First-principles data

amorphous SiO2 with 4.1 OH per nm², etch step (*O)3SiF + HF(g) + HF(g) → (*O)2SiF2 + *OH + HF(g) (HF breaking the Si-O back bond, with a second HF as the proton's relay), at a site where one Si atom starts bonded to F at 1.59, O at 1.60, O at 1.62, O at 1.63 Å, 1.45 nm² cell
functional: r2SCAN+rVV10
remark: not checked against measurements; one patch of a glass that a learned potential made; one site of one small amorphous model; the reference surface relaxed to a lower form; the surface is metastable, as it has a lower form
co-adsorption energy of both molecules before reaction (negative if bound): -1.22 eV
reaction energy (from the separated reactants to the separated products): -1.14 eV
reaction energy (from the separated reactants to the separated products, at the best site found): -1.65 eV
reaction energy (from the separated reactants to the adsorbed products, before desorption): -1.61 eV